Task: estimate the PBEsol+SOC result for 1T-TaS2 (P-3m1).
Answer: density of electronic states g(E) within roughly 0.4 eV on either side of the Fermi level 0.464 states/eV per atom

Q: What does DFT-HSE06 give for Nb substituting for Hf (6-fold site) in Hf3Si2 (P4/mbm) (8.33% Nb)?
A: The density of electronic states g(E) within roughly 0.4 eV on either side of the Fermi level is 0.470 states/eV per atom.

Task: estimate the DFT (LDA) result for the neutral fluorine vacancy (V(F)) (6-fold site) in Rb2PdF5 (P4/mmm) (32 atoms/cell).
Answer: density of electronic states g(E) within roughly 0.4 eV on either side of the Fermi level 0.093 states/eV per atom

Task: estimate the DFT-HSE06 result for substitutional aluminum on the germanium site (Al(Ge)) in skutterudite BaPt4Ge12 (dopant: Al, 4.17%).
Answer: density of electronic states g(E) within roughly 0.4 eV on either side of the Fermi level 0.399 states/eV per atom

Task: estimate the DFT-HSE06 result for substitutional tantalum on the titanium site (Ta(Ti)) in Ti2W (P-3m1) (1/36 substitution) (remark: doubtful: the cell isn't fully relaxed).
Answer: density of electronic states g(E) within roughly 0.4 eV on either side of the Fermi level 1.006 states/eV per atom

Task: estimate the r²SCAN+rVV10 result for Ni3Sn2Sb (Cmcm).
Answer: density of electronic states g(E) within roughly 0.4 eV on either side of the Fermi level 0.454 states/eV per atom

Q: What does DFT-r2SCAN give for neutral interstitial hydrogen (H(i)) in LaPdAgSn2 (P4/nmm) (30 atoms/cell)?
A: The density of electronic states g(E) within roughly 0.4 eV on either side of the Fermi level is 0.382 states/eV per atom.

Task: estimate the DFT (LDA) result for NbWMn4 (F-43m).
Answer: density of electronic states g(E) within roughly 0.4 eV on either side of the Fermi level 1.422 states/eV per atom and maximum spin magnetic moment on a single atom 0.000 Bohr magnetons